First-principles data

We ran r2SCAN+rVV10 on the band of the Hf-O stretch of O bonded to two Hf (one mode per cell) at the reacting site after the step O-H* + O-HfCl3* → (O)2HfCl2* + HCl (earlier: HfCl4 binds at O-H and loses Cl as HCl) on hydroxylated monoclinic HfO2(-111), with 2.3 terminal OH and 2.3 bridging OH per nm² (1.3 nm² cell) (remark: not checked against measurements; the product may have lower forms; less sure, as it couples to atoms that were held) and found that its IR intensity per cell with the field normal to the surface is 21 km/mol.

When Cp(ads) → cyclo[CCHCHCHCH](ads) + H(ads) on the Si-terminated (110) surface of Mo5Si3 is calculated with harmonic transition-state theory on r2SCAN+rVV10//rev-vdW-DF2 (remark: the same calculation in rev-vdW-DF2 missed its lab check on barriers), the log10 of the forward rate constant in s⁻¹ at 200 °C is 6.3, the log10 of the forward rate constant in s⁻¹ at 300 °C is 7.5, the log10 of the forward rate constant in s⁻¹ at 400 °C is 8.4 and the lg(k_rev/s⁻¹) at 300 °C, site-normalised, unit coverages is 2.7.